Calculated properties

Rb2NaP (No. 194)
functional: BLYP
elastic constant C33: 11.69 GPa
elastic constant C44: 8.92 GPa
Poisson's ratio (Voigt–Reuss–Hill average): 0.275
isotropic aggregate VP: 2.971 km s⁻¹
shear sound speed (polycrystalline): 1.655 km s⁻¹
Debye temperature from elastic wave velocities: 164.2 K